compound & symmetry & case & theory & remark & result \\
\hline
Y-P co-doped m-HfO₂ (P21/c), 6.25 cat% Y and 6.25 cat% P & - & stress-free, one quasi-random Hf28Y2P2O64 cell & HSE06 on r2SCAN+rVV10 geometries & not checked against measurements & top of the occupied states relative to that of the polar Pca2_1 phase, anion-aligned -0.06 eV; E_CBM − E_CBM(polar Pca21 phase), aligned at the anions -0.44 eV \\
third transition state for cleavage of the Ge–O bond in the GeO cluster model Ge(OH)-OGeOH by OH⁻ in aqueous solution & - & 3 further explicit waters, etchant at 1 mol/L, associative path; at this point: Ge-O breaks & B3LYP-D4/C-PCM & - & germanium–oxygen separation along the bond to the leaving group 3.406 angstrom; unsigned wavenumber of the imaginary mode 52 cm-1 \\
the first transition state in the aqueous cleavage of the Si-O bond of Si(OH)2-O in the ring Si(OH)2O(SiH2O)2 (a cluster model of strained SiO2) by OH⁻ with N(CH3)4⁺ & - & 3 further explicit waters, etchant at 1 mol/L, its parts already together, associative path; at this point: Si-O forms and 2 H transfers & ωB97M-V/SMD//B3LYP-D4 & - & Wiberg bond index of the Si–O bond to the leaving group 0.64; net atomic charge of the silicon centre from intrinsic atomic orbitals 1.86 e; charge of the departing O atom in the intrinsic atomic orbital basis -1.01 e; Wiberg bond order of the Si–O bond being formed 0.30 \\
gaseous Fe(CO)4(PF3) & - & name: tetracarbonyl(trifluorophosphine)iron & ωB97X-D3(BJ) & - & ∠(C–Fe–P)_max 120 ° \\
reactant complex of the gas-phase protolysis Co(tmeda)Cl2 + H2O2 → Co(tmeda)(OOH)Cl + HCl & - & quartet; tmeda: tetramethylethylenediamine & ωB97X-D3(BJ) & - & separation of the hydrogen and chlorine atoms between which the reaction forms a bond 2.15 angstrom; Mayer bond order (MBO) of the H–Cl bond created during the reaction 0.12 \\
rutile GeO2 & P42/mnm & Co on Ge's site, net spin 0 μB at charge -1 and 1 μB at charge -2, in a metastable form at charge -2 & HSE & a lower electronic state was found; such values missed their lab check & ΔE_rel at q = -1, initial geometry q = -2 1.09 eV; mean number of phonons emitted (Huang–Rhys factor) on relaxing in charge state -1 from the charge -2 geometry 15; effective phonon frequency ħΩ for charge state -1 in the -1/-2 configuration coordinate diagram 68 meV; ΔE_rel at q = -2, initial geometry q = -1 1.09 eV; mean number of phonons emitted (Huang–Rhys factor) on relaxing in charge state -2 from the charge -1 geometry 15; effective phonon frequency ħΩ for charge state -2 in the -1/-2 configuration coordinate diagram 66 meV \\
reaction Mo(Cp)* + H* → Mo* + CpH* on Mo/N-terminated β-Mo2N(001) & - & - & optB88-vdW//rev-vdW-DF2 & this method puts whole depositions too far uphill & reaction energy for separately adsorbed reactants and products 0.73 eV \\
rhombohedral perovskite LaAlO₃ & - & hydrogen–magnesium complex (Hᵢ–Mg_Al), in its lowest form at each charge & HSE & rough, as the host's stress is far from linear; not checked against measurements & ∂(ε(0/-2) − E_VBM)/∂P 16 meV/GPa; ∂(E_CBM − ε(0/-2))/∂P -26 meV/GPa \\
the reaction RuCl2(CO)3* → RuCl(CO)3* + Cl* on Al-terminated RuAl(100) precovered with 3.7 Cl per nm² & - & 1.07 nm² cell & harmonic transition-state theory on rev-vdW-DF2 & this method missed its lab check on clean surfaces' barriers; the barrier may be too high, as the path starts above the reactants' lowest state; the search may have missed a lower arrangement of the layer; may be too fast, as any rise to the separated fragments isn't counted & decadic logarithm of the forward rate coefficient in s⁻¹ at 200 °C 3.6; decadic logarithm of the forward rate coefficient in s⁻¹ at 300 °C 5.1; decadic logarithm of the forward rate coefficient in s⁻¹ at 400 °C 6.2; base-10 logarithm of the reaction probability per incident gas molecule at 300 °C, if not blocked by the layer 0.0 \\
a-InZnO (In:Zn = 2:1) & - & Zn atom (bonded to 4 O; 2.43 Å from the defect) at interstitial H (charge +1; as a hydroxyl; nearest metals Zn at 2.4 Å, In at 2.6 Å, In at 2.7 Å, In at 2.7 Å and Zn at 3.0 Å) & LAK on r2SCAN geometries & such values missed their lab check; a learned potential made the glass; includes a lasting rearrangement of the glass & nuclear quadrupole coupling constant C_Q of ⁶⁷Zn -14.8 MHz \\
amorphous InGaZnO_x (In/Ga/Zn molar ratio 3/2/1) & - & O atom (bonded to 2 In, 1 Ga and 1 Zn; 3.69 Å from the defect) at interstitial H (charge +1; as a hydroxyl; nearest metals Zn at 2.3 Å, Ga at 2.4 Å, In at 2.6 Å, Ga at 3.0 Å and In at 3.0 Å) & HSE06 on r2SCAN geometries & such values missed their lab check; a learned potential made the glass & ¹⁷O quadrupolar coupling constant C_Q -2.63 MHz \\
cubic strontium titanate & #221 & K replacing Ti & r2SCAN with HSE06 band edges & the host's gap is unsure; the carriers probably lie mostly on the host's atoms & (3-/-) defect level above the top of the valence band 1.34 eV; (3-/-) defect level below the bottom of the conduction band 1.99 eV \\